DFT results

monoclinic hafnium oxide (space group P21/c), Co_i, net spin 2 μB at charge +3 and 1 μB at charge +2; r2SCAN (remark: such values missed their lab check); reorganisation energy λ for q = +3, starting at the q = +2 equilibrium geometry: 0.76 eV; Huang–Rhys factor S for relaxation in charge state +3 from the geometry of charge state +2: 17; energy of the effective phonon mode at charge +3, 1D configuration coordinate for the +3/+2 transition: 36 meV; reorganisation energy λ for q = +2, starting at the q = +3 equilibrium geometry: 0.79 eV; Huang–Rhys factor S for relaxation in charge state +2 from the geometry of charge state +3: 17; energy of the effective phonon mode at charge +2, 1D configuration coordinate for the +3/+2 transition: 36 meV